With r2SCAN+rVV10, we obtain for Cs4Zn7Te5O24 [P312] a density ρ of 4.89 g/cm^3, an energy above the convex hull of competing phases of 37 meV/atom and a cohesive energy of 3.88 eV atom⁻¹.